Calculated properties

| Crystal | Space group | Theory | Result |
|---|---|---|---|
| ordered Hf₀.₂₅Ti₀.₇₅O₂ | P1̄ | r²SCAN | hole mass 15° off the bc-plane normal 1.1 mₑ; hole effective mass at 15° from the b axis 2.4 mₑ; hole effective mass along [001] 4.2 mₑ |
| Ca₅Ge₂As₆ | Pbam | r²SCAN | modulus of elasticity in shear 27.4 GPa; modulus of elasticity in tension 69.4 GPa; Poisson's ratio ν 0.27; ρ_calc 4.17 g/cm3; bulk modulus of elasticity 49.7 GPa; A_U 0.86 |
| MgCo₄B₄ | P4₂/nmc | r²SCAN | Co 3d PDOS at E_F (states/eV/Co atom) 0.62; B 2p PDOS at E_F (states/eV/B atom) 0.12 |
| Y3RuCu2 | P4/mmm | r²SCAN | plasma frequency 4.61 eV; root mean square (RMS) electron velocity on the Fermi surface 5.51 ×10⁵ m/s; ρλ 13.3 ×10⁻¹⁶ Ω m²; lowest plasma frequency ω_p 4.53 eV; maximum Drude plasma frequency 4.77 eV; resistivity–mean free path product along the best axis 13.1 ×10⁻¹⁶ Ω m² |
| LiAgBr₃ | Cc | r2SCAN+rVV10 | average interband ε₂ between 800 and 2500 nm 7.2 |
| C₁₆H₁₃N₃ | P1̄ | r2SCAN+rVV10 | electron occupation of the 2p subshell per carbon atom 2.8; centre of gravity of the occupied C 2p states with respect to the top of the valence band -5.06 eV; electron occupation of the 1s subshell per hydrogen atom 0.7; centre of gravity of the occupied H 1s states with respect to the top of the valence band -5.48 eV; electron occupation of the 2p subshell per nitrogen atom 3.5; centre of gravity of the occupied N 2p states with respect to the top of the valence band -4.32 eV |
| Nd₁₀S₁₉ | P4₂/n | r²SCAN | C16 -6.9 GPa |
| Y₂ScCu | P4mm | r²SCAN | average atomic basin volume of yttrium from Bader analysis 26.9 Å3; average atomic basin volume of scandium from Bader analysis 18.3 Å3; average atomic basin volume of copper from Bader analysis 27.9 Å3 |